First-principles data

At the harmonic transition-state theory on RPBE//rev-vdW-DF2 level, SiHF₃* dissociation to SiHF₂* + F* at the (211) surface of iridium (remark: it probably has a faster way to split; DFT didn't follow the whole path; the reactant is unbound in this method, so this means little) shows a log10 of the forward rate constant in s⁻¹ (200 °C) of 1.5, a log10 of the forward rate constant in s⁻¹ (300 °C) of 3.3 and a log10 of the forward rate constant in s⁻¹ (400 °C) of 4.6.

According to harmonic transition-state theory on RPBE//rev-vdW-DF2, MoHOCl₂* dissociation to MoOCl₂* + H* at the (110) surface of molybdenum (remark: a pose with a barely broken bond is lower; only an estimate, as no saddle converged) has a log10 of the forward rate constant in s⁻¹ (200 °C) of 12.8, a log10 of the forward rate constant in s⁻¹ (300 °C) of 12.9 and a log10 of the forward rate constant in s⁻¹ (400 °C) of 13.0.

According to harmonic transition-state theory on RPBE//rev-vdW-DF2, the reaction Al(C₂H₅)₂* + IrCl(CO)₃* → Al(C₂H₅)₂Cl* + Ir(CO)₃* on the Al/Ir-terminated IrAl(110) surface (remark: only an estimate, as no saddle converged) has a log10 of the forward rate constant in s⁻¹ (200 °C, per site at unit coverages) of 13.0, a log10 of the forward rate constant in s⁻¹ (300 °C, per site at unit coverages) of 13.1, a log10 of the forward rate constant in s⁻¹ (400 °C, per site at unit coverages) of 13.1 and a log10 of the backward rate constant in s⁻¹ (300 °C, per site at unit coverages) of 3.8.

According to harmonic transition-state theory on optB88-vdW//rev-vdW-DF2, the reaction CH3CH2CH2CH2* → CH3CH2CHCH2* + H* on Ru(0001) (remark: the same calculation in rev-vdW-DF2 missed its lab check on barriers) has a log10 of the forward rate constant in s⁻¹ (200 °C) of 11.6, a log10 of the forward rate constant in s⁻¹ (300 °C) of 11.8, a log10 of the forward rate constant in s⁻¹ (400 °C) of 12.0 and a log10 of the backward rate constant in s⁻¹ (300 °C, per site at unit coverages) of 7.3.

At the harmonic transition-state theory on rev-vdW-DF2 level, the reaction Si2H6* → SiH3SiH2* + H* on Ru/Si-terminated CsCl-type RuSi(110) (remark: this method missed its lab check on barriers; an adsorbate has partly split; it probably has a faster way to split) shows a log10 of the forward rate constant in s⁻¹ (200 °C) of 9.3, a log10 of the forward rate constant in s⁻¹ (300 °C) of 10.2 and a log10 of the forward rate constant in s⁻¹ (400 °C) of 10.8.

At the harmonic transition-state theory on optB88-vdW//rev-vdW-DF2 level, the reaction SiBr* + H* → HBr* + Si* on Si-terminated C49-TiSi2(021) (axes a < c < b) (remark: the same calculation in rev-vdW-DF2 missed its lab check on barriers) shows a log10 of the forward rate constant in s⁻¹ (200 °C, per site at unit coverages) of -2.4, a log10 of the forward rate constant in s⁻¹ (300 °C, per site at unit coverages) of 0.3, a log10 of the forward rate constant in s⁻¹ (400 °C, per site at unit coverages) of 2.2 and a log10 of the backward rate constant in s⁻¹ (300 °C, per site at unit coverages) of 11.6.

At the harmonic transition-state theory on rev-vdW-DF2 level, cyclo[CH(SiCl)CHCHCHCH]* → C5H5* + SiCl* on the Si-terminated IrSi(011) surface (b < a < c) (remark: this method missed its lab check on barriers) shows a log10 of the forward rate constant in s⁻¹ (200 °C) of 5.2, a log10 of the forward rate constant in s⁻¹ (300 °C) of 6.7, a log10 of the forward rate constant in s⁻¹ (400 °C) of 7.7 and a log10 of the backward rate constant in s⁻¹ (300 °C, per site at unit coverages) of 8.8.

According to harmonic transition-state theory on rev-vdW-DF2, loss of one H atom from adsorbed CH₂CH to the surface, forming C₂H₂* and H*, on Si-terminated WSi₂(112) in the tetragonal phase (remark: this method missed its lab check on barriers) has a log10 of the forward rate constant in s⁻¹ (200 °C) of -1.2, a log10 of the forward rate constant in s⁻¹ (300 °C) of 1.3, a log10 of the forward rate constant in s⁻¹ (400 °C) of 3.0 and a log10 of the backward rate constant in s⁻¹ (300 °C, per site at unit coverages) of 0.5.